Computed values

At the r²SCAN+rVV10 level, the OH/InAs(110) adsorption system with a bare substrate (molecular adsorption, coverage 0.64 nm⁻²) shows a min. d(O–In), adsorbate O to surface In of 2.20 Å and a largest change in oxygen-hydrogen bond length on adsorption of -0.001 Å.